crystal & system & theory & remark & nuclear quadrupole coupling constant C_Q of ⁶⁷Zn [MHz] \\
\hline
low-density amorphous structure of InGaZnO$_{4}$ at 5.53 grams per cubic centimetre & Zn atom (bonded to 4 O; 2.47 Å from the defect) at an O vacancy holding one H (charge -1; as H on metal; the missing O was bonded to 1 In and 2 Zn; nearest metals Zn at 1.2 Å, In at 1.9 Å, Zn at 2.1 Å, Ga at 3.1 Å and Zn at 3.7 Å) & LAK on r²SCAN geometries & such values missed their lab check; a learned potential made the glass; metals trap two of the electrons, and in HSE06 such forms are almost never as stable as charge +1; includes a lasting rearrangement of the glass & 36.2 \\